r2SCAN meta-GGA run on TiAlO3 in R32, rhombohedral (remark: the magnetic order is undecided) finished: net magnetic moment μ = 0.0 μ_B/atom
optB86b-vdW run on alpha-As2Te3 finished: net magnetic moment μ = 0.0 μ_B/atom